Cd4SnS5 (I4/mmm), (001) surface, 13.6 Å film; rev-vdW-DF2; electronic density of states near the Fermi level (within about 0.2 eV): 0.130 states/eV per atom
Ru2Ba6N6O (R-3); DFT-PBEsol; cell volume per atom: 21 Å3/atom
ZnLiCl3 (Cmc2_1), nanosheet, 2 layers thick; rVV10; VBM depth below vacuum: 7.9 eV
Nb6TaHf (Amm2); DFT-r2SCAN; a: 4.633 angstrom; unit-cell edge length b: 6.720 angstrom; cell parameter along the c axis: 9.513 angstrom